With r2SCAN+rVV10, we obtain for a ferroelectric o-phase (Pca21) Hf0.5Zr0.5O2 (001) layer between two grounded W (110) contacts (8 cation planes thick, ordered alloy, bcc W strained to fit the film, abrupt single-domain model, polarization counted from cubic fluorite, with 1/2 O added for each outermost cation at its top interface, polarized toward the top interface) (remark: not checked against measurements) a Δ(E_CBM − E_F) at the top interface relative to the stoichiometric termination of -0.50 eV.